Simulation summary

Formula & Case & Theory & Remark & Result \\
\hline
acetic acid adsorbed on 4H-SiC(0001), with one H on each top Si atom & molecular adsorption, coverage 1.02 nm⁻² & r2SCAN+rVV10 & - & shortest nonbonded distance from O of the adsorbed species to H of the substrate surface 2.76 Å; largest adsorption-induced change in C-H bond length 0.006 Å; largest adsorption-induced change in C-O bond length 0.002 Å; largest adsorption-induced change in O-H bond length 0.001 Å \\
adsorbed O2 on a hydroxylated rutile SnO2(110) slab with 4.7 terminal OH and 4.7 bridging OH per square nanometre & molecular adsorption, coverage 0.78 nm⁻² & r2SCAN+rVV10 & - & shortest nonbonded distance from O of the adsorbed species to H of the substrate surface 2.52 Å; maximum change in O–O bond length upon adsorption 0.000 Å \\
β-phase Si3N4(0001) with 6.0 NH2 and 6.0 NH per square nanometre and Mo(CO)6 adsorbed on it & molecular adsorption, coverage 0.67 nm⁻² & r2SCAN+rVV10 & - & shortest nonbonded distance from O of the adsorbed species to H of the substrate surface 2.50 Å \\
Mo(CO)6 adsorbed on Si(111), with one H on each top Si atom & coverage 0.87 per nm², intact & r2SCAN+rVV10 & - & shortest nonbonded distance from O of the adsorbed species to H of the substrate surface 2.77 Å \\
MeCHO adsorbed on TiN(111), with a full layer of NH in the places of the next N & molecular adsorption, coverage 1.08 nm⁻² & r2SCAN+rVV10 & an idealized termination & shortest nonbonded distance from O of the adsorbed species to H of the substrate surface 2.39 Å; largest adsorption-induced change in C-O bond length 0.005 Å; largest adsorption-induced change in C-H bond length 0.004 Å; maximum change in C–C bond length upon adsorption -0.003 Å \\
O2 adsorbed on hydroxylated α-Al2O3(0001) with 15.3 × 10¹⁴ bridging OH per cm² & molecular adsorption, coverage 0.73 nm⁻² & r2SCAN+rVV10 & - & shortest nonbonded distance from O of the adsorbed species to H of the substrate surface 2.63 Å; maximum change in O–O bond length upon adsorption -0.001 Å \\